compound; symmetry; functional; result
NaSr2Ni4Al2Si2; #123; DFT-r2SCAN; bulk modulus 28 GPa
Tl2GeO3; #64; DFT-r2SCAN; "D_calc 7.73 g/cm³; formation energy with respect to competing phases 28 meV/atom; energy of cohesion 4.07 eV atom⁻¹"